Calculated properties

formula & symmetry & method & result \\
\hline
LiRhSe2 & No. 164 & DFT-r2SCAN & valence-band hole effective mass within the ab plane 0.87 m₀; mh* along c 2.0 m₀ \\
Ba4CaCl10 & No. 166 & r²SCAN+rVV10 & valence-band hole effective mass within the ab plane 4.3 m₀ \\
Na3ReO4(OH)2 & No. 11 & DFT-r2SCAN & m*h,b 14 m₀; mh* at 6° from [10−1] 18 m₀; mh* at 7° from [101] 28 m₀ \\
Mo3Te2Se7Br10 & P-1 & r²SCAN+rVV10 & mh at 18° to [100] 1.5 m₀; effective hole mass along a direction tilted 15° from the c axis 3.7 m₀; hole effective mass at 10° from the normal to the ac plane 26 m₀ \\
BiSF & P63mc & DFT-r2SCAN & valence-band hole effective mass within the ab plane 1.3 m₀; mh* along c 0.49 m₀ \\
AgGaTe2 & No. 14 & r²SCAN+rVV10 & m*h,b 0.91 m₀; hole effective mass mh* at 11° from the (001) normal 0.99 m₀; mh at 11° to [100] 1.9 m₀ \\
LiNpI6 & No. 162 & r²SCAN+rVV10 & valence-band hole effective mass within the ab plane 2.0 m₀; mh* along c 13 m₀ \\
Cs4BrCl3 & No. 65 & r²SCAN+rVV10 & mh* along c 4.1 m₀; m*h,b 5.7 m₀; a-axis hole mass mh,a 5.9 m₀ \\
K2Co(SeO4)2·2H2O & No. 2 & r²SCAN+U & a-axis hole mass mh,a 9.1 m₀ \\
GeSi & No. 4 & DFT-r2SCAN & hole effective mass along [10−1] 0.23 m₀; m*h,b 0.28 m₀; hole effective mass along [101] 0.35 m₀ \\
Ba6Bi2PN & P21/c & r²SCAN+rVV10 & mh* (⊥ ab plane) 0.69 m₀; m*h,b 0.94 m₀; a-axis hole mass mh,a 1.1 m₀ \\
Ba3YPtRuO9 & C2/m & DFT-r2SCAN & m*h,b 6.4 m₀; mh at 3° to [100] 8.3 m₀; hole effective mass mh* at 3° from the (001) normal 18 m₀ \\
C12H9Cl4NO & No. 2 & r²SCAN+rVV10 & a-axis hole mass mh,a 14 m₀ \\
K2NaGaSb2 & No. 72 & r²SCAN+rVV10 & a-axis hole mass mh,a 0.44 m₀; mh* along c 1.2 m₀; m*h,b 9.6 m₀ \\
Sr2P2O7 & No. 12 & DFT-r2SCAN & m*h,b 2.3 m₀; mh* (⊥ ab plane) 2.7 m₀; a-axis hole mass mh,a 13 m₀ \\
MgCd2P2 & P-3m1 & DFT-r2SCAN & valence-band hole effective mass within the ab plane 0.98 m₀; mh* along c 0.29 m₀ \\
Li2AgTiF8 & No. 65 & DFT-r2SCAN & a-axis hole mass mh,a 1.5 m₀; mh* along c 24 m₀ \\
CsLi2TeCl & No. 107 & r²SCAN+rVV10 & valence-band hole effective mass within the ab plane 0.83 m₀; mh* along c 43 m₀ \\
Sr8AuBi5 & No. 82 & r²SCAN+rVV10 & valence-band hole effective mass within the ab plane 0.98 m₀; mh* along c 1.2 m₀ \\
FrCuZrS3 & No. 63 & DFT-r2SCAN & a-axis hole mass mh,a 0.34 m₀; mh* along c 0.83 m₀; m*h,b 35 m₀ \\
C7H9N3S & No. 14 & r²SCAN+rVV10 & mh* along c 3.5 m₀; m*h,b 9.4 m₀ \\
C11H16ClNO2 & No. 2 & r²SCAN+rVV10 & hole effective mass mh* at 3° from [010] 2.4 m₀; hole effective mass mh* at 12° from the (001) normal 17 m₀; mh* (8° from a*) 28 m₀ \\
NaSmSe2 & R-3m & r²SCAN+rVV10 & valence-band hole effective mass within the ab plane 0.96 m₀; mh* along c 1.1 m₀ \\
K3Sm3NpS8 & No. 166 & r²SCAN+rVV10 & valence-band hole effective mass within the ab plane 5.9 m₀ \\